HSE06 run on Ag2Ba3O5 (Cmcm, no. 63) finished: theoretical band gap = 1.21 eV